| Crystal | System | Theory | Remark | Result |
|---|---|---|---|---|
| dissociation of adsorbed HCHO into adsorbed CH2 and O on Ir(111) with 1.9 preadsorbed Cp ligands per nm² | supercell area of 1.61 nm² | RPBE//rev-vdW-DF2 | the layer has a lower arrangement that the search missed | activation barrier from the adsorbed reactant 0.99 eV |
| the reaction HCOOH* → HCOO* + H* on Mo(321) precovered with 1.2 C6H6 per nm² | 1.67 nm² cell | optB88-vdW//rev-vdW-DF2 | the same calculation in rev-vdW-DF2 missed its lab check on clean surfaces' barriers | activation barrier from the adsorbed reactant 0.52 eV; reverse activation barrier from the separately adsorbed products 2.06 eV |
| splitting of surface-bound HCOOH into surface-bound CHOH and one O adatom on Ru(10-15) with C6H5C2H5 preadsorbed at an areal density of 1.8 nm⁻² | 1.69 nm² cell, PhEt: ethylbenzene | rev-vdW-DF2 | this method missed its lab check on clean surfaces' barriers; an adsorbed state may be short-lived | activation barrier from the adsorbed reactant 0.75 eV |
| the reaction CH3CH2I* → CH3CHI* + H* on Rh(111) precovered with 9.9 CO per nm² | 1.01 nm² cell | r²SCAN+rVV10//rev-vdW-DF2 | the same calculation in rev-vdW-DF2 missed its lab check on clean surfaces' barriers; the slab's lower magnetic state isn't used | activation barrier from the adsorbed reactant 1.20 eV; energy of the transition state relative to the gas-phase reactant 0.02 eV |